* orthorhombic MoRuP in Pnma, no. 62, P 2p core level, reference: CoP, in space group 62: r²SCAN binding energy from the Fermi level 129.56 eV, binding energy shift 0.06 eV, initial state part of the shift -0.29 eV, screening part of the shift 0.35 eV
* tetragonal CaNi2Si2 in I4/mmm, no. 139, Ni 2p core level, reference: NiAl, in space group 221: r²SCAN binding energy from the Fermi level 852.76 eV, binding energy shift -0.04 eV, initial state part of the shift 0.11 eV, screening part of the shift -0.15 eV
* orthorhombic Mo3CoB3 in Cmcm, no. 63, B 1s core level, reference: ZrB2, in space group 191: r²SCAN binding energy from the Fermi level 188.03 eV, binding energy shift 0.13 eV, initial state part of the shift 0.33 eV, screening part of the shift -0.19 eV
* Yb3Pt3TlPb2 in Amm2, Tl 4f core level, reference: thallium, in space group 194: r²SCAN binding energy from the Fermi level 117.53 eV, binding energy shift -0.27 eV, initial state part of the shift -0.07 eV, screening part of the shift -0.20 eV
* D022 NbAl3 in I4/mmm, Nb 3d5/2 core level: HSE06 binding energy from the Fermi level 201.58 eV
* orthorhombic CaAu4Sb2 in Pnma, no. 62, Au 4f core level, reference: gold, in space group 225: r²SCAN binding energy from the Fermi level 84.31 eV, binding energy shift 0.31 eV, initial state part of the shift 0.23 eV, screening part of the shift 0.07 eV
* nevskite (BiSe), Bi 4f core level, reference: bismuth, in space group 166: r²SCAN binding energy from the Fermi level 157.68 eV, binding energy shift 0.68 eV, initial state part of the shift 0.67 eV, screening part of the shift 0.01 eV
* orthorhombic SrMgSn in Pnma, no. 62, Sn 3d5/2 core level: HSE06 (remark: The crystal has few states at the Fermi level, so the lifted electron may raise that level in the supercell, and the energy with it. In r2SCAN such crystals' lines lay up to 0.8 eV above those with the electron taken out) binding energy from the Fermi level 482.01 eV
* hexagonal YWGe3 in P6_3/mmc, no. 194, W 4f core level, reference: tungsten, in space group 229: r²SCAN binding energy from the Fermi level 31.32 eV, binding energy shift -0.08 eV, initial state part of the shift 0.27 eV, screening part of the shift -0.35 eV
* HfAl4C4 in P-3m1, Hf 4f core level, reference: hafnium, in space group 194: r²SCAN binding energy from the Fermi level 14.46 eV, binding energy shift 0.26 eV, initial state part of the shift -0.33 eV, screening part of the shift 0.59 eV
* Zr2Al4C5 in R-3m, Al 2p core level, reference: aluminium, in space group 225: r²SCAN binding energy from the Fermi level 71.83 eV, binding energy shift -0.87 eV, initial state part of the shift -1.73 eV, screening part of the shift 0.86 eV
* tetragonal Ti5Te4 in I4/m, no. 87, Ti 2p core level, reference: titanium, in space group 194: r²SCAN binding energy from the Fermi level 453.22 eV, binding energy shift -0.58 eV, initial state part of the shift -0.16 eV, screening part of the shift -0.42 eV